baddeleyite (O2Zr), interstitial fluorine atom neighboring an yttrium substitutional on zirconium (F_i–Y_Zr), charge -2, atom: Y with 7 O at 2.21 to 2.43 Å and 1 F at 2.43 Å, part of the defect; HSE06 ΔSCF on r²SCAN geometries (remark: such values missed their lab check, which had only other elements); Y 3d core-level binding energy shift relative to substitutional Y on the Zr site in charge state -1: 0.17 eV
CNH2(ads) → CNH(ads) + H(ads) on Al/Cu-terminated η2-CuAl(001) in the b < c < a axis setting; r²SCAN+rVV10//rev-vdW-DF2 (remark: the same calculation in rev-vdW-DF2 missed its lab check); transition-state energy relative to the adsorbed reactant: 1.36 eV
protolytic elimination of HCl from RhCl3 + HBr to form RhBrCl2 in the gas phase; ωB97X-D3(BJ) (remark: a ground state's spin is unsure); length of the newly formed Rh–Br bond in the first product: 2.29 Å; Rh–Br Mayer bond order in the first product (new bond): 1.13; partial atomic charge (Hirshfeld) on Rh in product 1: 0.44 e
pristine Ir(111), ordered monolayer of the thiol C11H24OS (R-SH → RS* + ½ H2, R = 11-hydroxyundecyl), molecular coverage 4.49 nm⁻², 2 per periodic cell; optB88-vdW on rev-vdW-DF2 geometries (remark: not checked against measurements; a thicker slab probably binds a little more strongly); energy of reaction per attached molecule starting from the unfunctionalised substrate and the gas (negative if downhill): -3.01 eV
Si2H6 on Mo(110) at an initial Cp coverage of 2.3 nm⁻², slab cell with a surface area of 1.75 nm²; rev-vdW-DF2 (remark: an adsorbed state may be short-lived; it may split as it lands); Bader charge on the adsorbate (net): -0.03 e; ΔΦ_ads: -0.02 eV; highest unscaled harmonic adsorbate frequency ω_max: 2164 cm⁻¹
MgO (Fm-3m), Pt on Mg's site, charge -1, spin 1/2, about D4h symmetry, nucleus: Mg with 6 O at 1.99 to 2.12 Å, 4.23 Å from the atom with the most spin, mean of 4 alike; DFT-HSE06; ²⁵Mg NQCC: -4.74 MHz; asymmetry parameter η: 0.14; ∫(ρ↑ − ρ↓) dV over the atom's Voronoi cell: 0.006 electrons; integrated s spin density inside the atomic PAW sphere: 0.002 electrons; l = 1 component of the spin population in the atom's PAW sphere: 0.002 electrons; d contribution to the site's PAW-sphere spin magnetisation: 0.001 electrons
gaseous MnCp(CO)2(PF3)⁻, doublet, anion of: dicarbonyl(cyclopentadienyl)(trifluorophosphine)manganese; ωB97X-D3(BJ); Hirshfeld spin population on each CO ligand: -0.06; Hirshfeld spin population on the trifluorophosphane ligand: 0.06
α-cristobalite SiO2(101) with 4.9 single silanols per nm², surface O atom (bonded to Si, and to Cu of the adsorbate; 0.4 Å below the adsorbate-free surface's top heavy atom) beside the adsorbed product of the step O-Cu(hfac)* + HCOOH → O-Cu(O2CH)* + Hhfac (earlier: Cu(hfac)2 binds at O-H and loses hfac as Hhfac), coverage 0.61 per nm²; HSE06 ΔSCF on r²SCAN+rVV10 geometries (remark: its lab check passed, but had no case like this; the product may have lower forms); E_B(O 1s) (adsorbate-free surface E_vac = 0, calibrated to one experimental line): 536.25 eV; O 1s binding energy shift relative to the substrate peak: -1.70 eV